DFT results

otherwise hydrogen-terminated Si(001)-2×1 surface, reaction Si2Cl6(g) → Si2Cl5* + Cl* (dissociative adsorption) at the two atoms of one dimer (bare Si and bare Si), 2.36 nm² surface cell / transition-state theory on RPBE//r²SCAN+rVV10 (remark: r2SCAN+rVV10 missed its lab check on barriers) / log10 of the reaction rate per free site (s⁻¹) from the gas phase at 1 Torr and 400 °C -9.3 / log10 of the reaction rate per free site (s⁻¹) from the gas phase at 1 Torr and 600 °C -7.2 / log10 of the reaction rate per free site (s⁻¹) from the gas phase at 1 Torr and 800 °C -5.8 / log10 of the reaction rate per free site (s⁻¹) from the gas phase at 1 Torr and 1000 °C -4.8